DFT results

AgCd2AlSe4 in I-42m, #121 / hybrid DFT (HSE06) / calculated band gap 1.9 eV